Calculated properties

formula	space group	case	theory	remark	result
O vacancy near the interface of SiO<sub>2</sub> on polar GaN surfaces	-	6.1 Å into the amorphous SiO2 from interface 1, the Ga face, (0001), of GaN against SiO2, total charge 0, reaction: Si-Si + H2 → Si-H + H-Si	r²SCAN	one path at one site in one model; may include a change elsewhere in the stack; not checked against measurements	energy of the initial state relative to the neutral site alone and H2 in the gas 0.04 eV; energy of the transition state relative to the neutral site alone and H2 in the gas 2.04 eV; energy of the final state relative to the neutral site alone and H2 in the gas -1.74 eV
gaseous InMe3(NHMe2)	-	name: (dimethylamine)trimethylindium	CCSD(T)//ωB97X-D3(BJ)	not checked against measurements; the ion is at best metastable	anion vertical detachment energy (the anion is in loosely held pieces) 1.14 eV
formation of Sn(CH<sub>2</sub>)(CH<sub>3</sub>)<sub>3</sub> and HCl from Sn(CH<sub>3</sub>)<sub>4</sub> and a free Cl atom via gas-phase abstraction	-	-	ωB97M-V//ωB97X-D3(BJ)	-	Eckart tunneling factor at the highest transition state (100 °C) 1; Eckart tunneling factor at the highest transition state (200 °C) 1; Eckart tunneling factor at the highest transition state (300 °C) 1; Eckart tunneling factor at the highest transition state (400 °C) 1
gaseous GeF4(SMe2)	-	name: (dimethyl sulfide)tetrafluorogermanium	G0W0@ωB97X-D3(BJ)//ωB97X-D3(BJ)	-	binding energy of occupied level 1 (counted from the highest, with levels of like energy grouped) 10.9 eV; binding energy of occupied level 2 (counted from the highest, with levels of like energy grouped) 12.8 eV; binding energy of occupied level 3 (counted from the highest, with levels of like energy grouped) 14.2 eV; binding energy of occupied level 4 (counted from the highest, with levels of like energy grouped) 14.2 eV; binding energy of occupied level 5 (counted from the highest, with levels of like energy grouped) 14.8 eV; binding energy of occupied level 6 (counted from the highest, with levels of like energy grouped) 15.2 eV
InP	-	Au interstitial (Au<sub>i</sub>), charge state +1, free-carrier scattering neglected	PBEsol (partly with r²SCAN force constants) + T-matrix and Boltzmann transport	the same calculation in r2SCAN missed its lab check on dopants that give free carriers; the defect's scattering is probably a little low; rough, as an atom is too loosely held to be harmonic	lattice thermal conductivity at 300 K (1e17 defects/cm³) 50.4 W/(m K); lattice thermal conductivity at 300 K (1e18 defects/cm³) 45.4 W/(m K); lattice thermal conductivity at 300 K (1e19 defects/cm³) 29.2 W/(m K); lattice thermal conductivity at 300 K (1e20 defects/cm³) 12.9 W/(m K)
gaseous NiCl2(NCMe)	-	name: (acetonitrile)dichloronickel	CCSD(T)//ωB97X-D3(BJ)	not checked against measurements	vertical ionization energy 9.92 eV; adiabatic ionization energy 9.59 eV; vertical electron affinity 1.98 eV; anion vertical detachment energy (the anion is in loosely held pieces) 3.66 eV
aqueous conversion of [Sc(SO4)(OH)(H2O)5] (pentagonal bipyramidal, singlet, ligand bound by 1 sulfuryl O) to [Sc(SO4)(OH)(H2O)3] (octahedral, singlet, ligand bound by 2 sulfuryl O)	-	balanced by liquid water; ligand, in any protonation state: sulfate	ωB97M-V/SMD//B3LYP-D4 with no outer waters	not checked against measurements	standard Gibbs energy change at 25 °C -10.4 kJ/mol
hydroxylated bixbyite Y2O3(111), with 3.1 bridging OH per nm²	-	C atom (in C2H5S; bonded to 3 H and C) of reacted EtSH (split into C2H5S (on Y) and H (on O)), coverage 0.52 per nm²	r²SCAN on r²SCAN+rVV10 geometries	other products may be lower	Bader charge of C (ground state) -0.01 e; Bader charge of C (with the core hole, counting its charge) -1.10 e; adsorbate's gain of Bader electrons with the core hole (which overstates the charge transfer) 0.14
surface reaction CCHCHC(O)CCHCHC_ads → CCHCHCCO_ads + CHCHC_ads over Pt(111)	-	-	harmonic transition-state theory on optB88-vdW//rev-vdW-DF2	the same calculation in rev-vdW-DF2 missed its lab check on barriers	log10 of the forward rate constant in s⁻¹ (200 °C) 3.2; log10 of the forward rate constant in s⁻¹ (300 °C) 5.2; log10 of the forward rate constant in s⁻¹ (400 °C) 6.5; log10 of the backward rate constant in s⁻¹ (300 °C, per site at unit coverages) 1.5
AlGa<sub>3</sub>P<sub>4</sub>	P-43m	Cr-for-Al substitution (Cr<sub>Al</sub>), chemically ordered alloy	r²SCAN	-	unpaired electrons (charge +1) 2; unpaired electrons (charge 0) 3; unpaired electrons (charge -1) 4; unpaired electrons (charge -2) 5; local moment on the Cr atom (charge +1, in its PAW sphere) 2.27 μB; local moment on the Cr atom (charge 0, in its PAW sphere) 2.72 μB
AlN	P6<sub>3</sub>mc	ordered alloy with B substituting for 1 of 4 Al atoms, wurtzite structure, neutral Al3BN4 cell of symmetry Cm, B fills whole (0001) planes, in tension along [0001], other stresses relaxed	HSE06 on r²SCAN geometries	not checked against measurements; the cell distorts with no load, and only one orientation of that was followed; B has broken a bond, so the cell is no longer wurtzite; earlier instabilities weren't tested	ideal tensile strength (estimated at r2SCAN's peak strain) 55.3 GPa
amorphous Ga<sub>2</sub>O<sub>3</sub> (a-Ga<sub>2</sub>O<sub>3</sub>)	-	Ga atom (bonded to 4 O; 3.58 Å from the defect) at an O vacancy (charge +2; the missing O was bonded to 3 Ga; nearest metals Ga at 2.1 Å, Ga at 2.2 Å, Ga at 3.0 Å, Ga at 3.1 Å and Ga at 3.3 Å)	r²SCAN	not checked against measurements; a learned potential made the glass; without the cell's charged background, about 0.2 eV higher per unit of positive charge; with the core hole its sign may differ	initial-state Ga 1s binding-energy shift (relative to its element's mean in the defect-free film) 0.28 eV; initial-state Ga 1s binding-energy shift (relative to the same atom without the defect) 0.08 eV
InAs (F-43m) with Sn replacing 1.56% of the As atoms (2.8×10²⁰ cm⁻³)	-	ordered neutral dopants, undoped-host lattice (r2SCAN+rVV10), site sym. -43m	r²SCAN	not checked against measurements	mean nearest-neighbor distance of Sn 2.727 Å; displacement of Sn from the lattice site 0.00 Å; mean nearest-neighbor distance of the replaced atom in the undoped host 2.634 Å
amorphous Ga-Zn oxide (Ga:Zn = 1:1)	-	Ga atom (bonded to 4 O; 2.90 Å from the defect) at an O vacancy holding one H (charge +1; as H on metal; the missing O was bonded to 1 Ga and 2 Zn; nearest metals Zn at 1.7 Å, Zn at 2.0 Å, Ga at 2.9 Å, Ga at 3.0 Å and Ga at 3.4 Å)	HSE06 on r²SCAN geometries	such values missed their lab check; a learned potential made the glass	quadrupole coupling C_Q of ⁷¹Ga 34.8 MHz
amorphous InGaO_x (In/Ga = 1/2)	-	Ga atom (bonded to 5 O; 3.53 Å from the defect) at interstitial H (charge +1; as a hydroxyl; nearest metals Ga at 2.4 Å, In at 2.6 Å, Ga at 3.1 Å, Ga at 3.2 Å and In at 3.2 Å)	LAK on r²SCAN geometries	such values missed their lab check; a learned potential made the glass; includes a lasting rearrangement of the glass	quadrupole coupling C_Q of ⁷¹Ga -11.0 MHz
one additional C atom incorporated in an amorphous MoN matrix	-	one cell, most favorable site, Mo–2.07/2.10/2.13/2.17/2.22/2.29 Å, ZPE neglected	PBEsol on rescaled r²SCAN geometries	not checked against measurements; a learned potential made the glass	solution energy at the most stable site (per atom, from diamond) -0.20 eV
Cu	Fm-3m	Ir-H pair (Ir on Cu's site and interstitial H), 108-site supercell	RPBE on rescaled r²SCAN geometries	not checked against measurements	binding energy (of the most stable configuration found, positive if they attract) 0.196 eV
O/ZrN(100) with 4.8 O atoms nm⁻² adsorbed on the originally clean surface	-	reaction H2O(g) → O(surface) + H2(g), surface area of 0.84 nm² per cell	RPBE//r²SCAN+rVV10	not checked against measurements; a rebuilt layer, which a real surface needn't reach	mean reaction energy (from zero up to this coverage) -1.38 eV
Pt(111)/wz-Al<sub>0.67</sub>Sc<sub>0.33</sub>N(0001)/Pt(111) heterostructure under short-circuit conditions	-	8 cation planes thick, ordered alloy with zigzag chains of the rarer cation, fcc Pt strained to fit the film, single domain, with In in place of all the outermost cations at its top interface, polarized toward the top interface, planes counted from the interface that the polarization points away from	r²SCAN+rVV10	not checked against measurements	out-of-plane polar cation-anion offset in cation plane 7 0.54 Å; out-of-plane polar cation-anion offset in cation plane 8 0.91 Å
InN	-	Cd-for-In substitution (Cd<sub>In</sub>)	HSE06	-	distance from the Cd atom to its nearest neighbour, N (charge 0) 2.22 Å; displacement of the Cd atom from the lattice site (charge 0) 0.05 Å
Al[N(CH<sub>3</sub>)<sub>2</sub>]3 adsorbed on NiAl(100) terminated by a layer of Al atoms	-	-	detailed balance with unit sticking on r²SCAN+rVV10//rev-vdW-DF2	the same calculation in rev-vdW-DF2 missed its lab check on binding energies	log10 of the desorption rate constant in s⁻¹ (200 °C) -18.8; log10 of the desorption rate constant in s⁻¹ (300 °C) -12.2; log10 of the desorption rate constant in s⁻¹ (400 °C) -7.6
elementary step CHCC* → CCC* + H* on the Al/Cu-terminated θ-CuAl<sub>2</sub>(101) surface	-	-	harmonic transition-state theory on RPBE//rev-vdW-DF2	the surface itself rearranges	log10 of the forward rate constant in s⁻¹ (200 °C) -3.9; log10 of the forward rate constant in s⁻¹ (300 °C) -0.9; log10 of the forward rate constant in s⁻¹ (400 °C) 1.2; log10 of the backward rate constant in s⁻¹ (300 °C, per site at unit coverages) 4.5
LaCl3(10-10)	-	ligand transfer Cl* + Hacac → acac* + HCl, which hands acac to a top La atom (originally bonded to 8 Cl), 1.96 nm² cell	rev-vdW-DF2//r²SCAN+rVV10	r2SCAN+rVV10 missed its lab check on barriers; a lower path may exist	activation barrier (from the adsorbed state) 0.76 eV; transition-state energy (relative to the separated reactants) -0.42 eV; reverse barrier (from the adsorbed products) 0.05 eV; overall barrier (largest rise from any state to a later one, desorption included) 0.96 eV
wurtzite GaN	P63mc	Mn on Ga's site next to a vacancy of N, charge -1, spin 2, about C1 symmetry, nucleus: Ga with 3 N at 1.97 to 2.02 Å, 2.76 Å from the atom with the most spin	r²SCAN on HSE06 geometries	may be spin-contaminated; the isotropic part lacks core polarization; in a test radical the isotropic part was over 25% off the all-electron value	isotropic ⁶⁹Ga hyperfine coupling a -351 MHz; axial ⁶⁹Ga hyperfine coupling b (A∥ = a + 2b) -9.93 MHz
pristine Cu<sub>2</sub>O(111)	-	O atom (bonded to C; one of 5 alike) of intact adsorbed Mo(CO)6, adsorption density 0.81 nm⁻²	r²SCAN ΔSCF on r²SCAN+rVV10 geometries	its lab check passed, but had no case like this; another termination may be more stable; the surface is metastable, as it has a lower form; partly dissociated, with a bond stretched by over 18%; includes a rearrangement of the slab; a bond of the surface opens; less sure, as electrons probably drifted into a level that the hole pulls down	core-level O 1s binding energy (from the vacuum level of the adsorbate-free surface, calibrated to one measured line) 538.35 eV; core-level O 1s binding-energy shift (relative to the substrate's own line) 2.62 eV; final-state (screening) part of the O 1s shift (relative to the substrate's own line) 1.04 eV
amorphous Zn2SiO4	-	reaction Si-O + CH3OH → Si-OCH3 + H-O of one molecule with one Si-O bond, at one 1.65 Å bond picked as typical, with the attacked Si bonded to 4 O, and the leaving O to 1 Si and 2 Zn at angles of 90° and 161° to the bond	r²SCAN on r²SCAN+rVV10 geometries	the same calculation in r2SCAN+rVV10 missed its lab check on reaction energies; a learned potential made the glass; other bonds change too; the search is unsure in glasses with a metal; the attacked bond doesn't fully break; includes a lasting rearrangement of the glass	reaction energy (from the free gas and the empty glass, negative if favourable) 2.37 eV
interfacial N dangling bond backed by two Al and one Ga, with F added, in SiO<sub>2</sub> on the polar faces of Al<sub>0.25</sub>Ga<sub>0.75</sub>N	-	1.0 Å deep in Al<sub>0.25</sub>Ga<sub>0.75</sub>N, interface 2, N-face (000-1) Al<sub>0.25</sub>Ga<sub>0.75</sub>N/SiO<sub>2</sub>	HISS	one site in one model; the site was built around H, so may be tight; a lower structure may be missing; the passivant doesn't stay bonded at the defect; the defect moves or rebonds away from this site; not checked against measurements	binding energy (positive if bound) relative to a free F atom (charge -1 before and after) 1.92 eV; binding energy (positive if bound) relative to a free F atom (Fermi level at mid-gap of Al0.25Ga0.75N) 1.92 eV; binding energy (positive if bound) relative to a free F atom (Fermi level at the CBM of Al0.25Ga0.75N) 3.75 eV
unsupported 6-cation-layer Hf<sub>0.5</sub>Zr<sub>0.5</sub>O<sub>2</sub> (001) slab cleaved from the tetragonal P42/nmc phase	-	indexing cell: 3.6 × 3.6 × 5.2 Å, cation order: alternating Hf/Zr planes, HF coverage: 1 per 26 Å² cell on each face	r²SCAN+rVV10	not checked against measurements; the film left that phase as it relaxed, and what it became depends on the search	excess stress per face along the cell's 5.06 Å edge (positive if tensile) -5.32 N/m; excess stress per face perpendicular to the cell's 5.06 Å edge (positive if tensile) -4.15 N/m; magnitude of the shear excess stress per face along the cell's 5.06 Å edge 1.96 N/m
SiGe (F-43m) with Cd replacing 3.12% of the Ge atoms (7.3×10²⁰ cm⁻³)	-	ordered alloy, periodically repeated neutral dopants, lattice constants fixed at the undoped r2SCAN values, no SOC	r²SCAN	not checked against measurements	Fermi level below the valence band edge (undoped host with as many holes in rigid bands) 0.451 eV; density of states at the Fermi level (undoped host with as many holes in rigid bands) 5.5e+21 per eV per cm³
gaseous GaOF	-	name: fluorooxogallium	G0W0@ωB97X-D3(BJ)//ωB97X-D3(BJ)	not checked against measurements	binding energy of occupied level 2 (counted from the highest, with levels of like energy grouped) 12.8 eV; binding energy of occupied level 3 (counted from the highest, with levels of like energy grouped) 16.1 eV; binding energy of occupied level 4 (counted from the highest, with levels of like energy grouped) 17.6 eV; binding energy of occupied level 5 (counted from the highest, with levels of like energy grouped) 26.2 eV; binding energy of occupied level 6 (counted from the highest, with levels of like energy grouped) 28.8 eV; binding energy of occupied level 7 (counted from the highest, with levels of like energy grouped) 29.5 eV
cubic diamond (C)	-	Be–O complex (Be<sub>C</sub>–O<sub>C</sub>), charge 0, atom: Be with 3 C at 1.63 Å and 1 O at 1.68 Å, part of the defect	r²SCAN ΔSCF	such values missed their lab check, which had only other elements; one k-point can split like atoms by about 0.3 eV; functionals differ on Be's initial-state shifts	initial-state part of the Be 1s shift (relative to Be on C's site at charge -2) 3.30 eV; final-state (screening) part of the Be 1s shift (relative to Be on C's site at charge -2) 0.20 eV
the reaction CH3CH2CHC* → CH3CHCHC* + H* on Rh(100)	-	-	harmonic transition-state theory on optB88-vdW//rev-vdW-DF2	the same calculation in rev-vdW-DF2 missed its lab check on barriers	log10 of the forward rate constant in s⁻¹ (200 °C) 8.1; log10 of the forward rate constant in s⁻¹ (300 °C) 8.9; log10 of the forward rate constant in s⁻¹ (400 °C) 9.5; log10 of the backward rate constant in s⁻¹ (300 °C, per site at unit coverages) 6.8